First-principles data

crystal  functional  separation between the metal and substrate slabs [angstrom]
Au(001) bonded to BeO(11−20)  r2SCAN+rVV10  2.69
CuAu(101) bonded to LiNbO3(11−20)  r2SCAN+rVV10  1.95
K(110) bonded to LaScO3(100)  r2SCAN+rVV10  2.50
TiN(001) bonded to CaTiO3(100)  r2SCAN+rVV10  1.83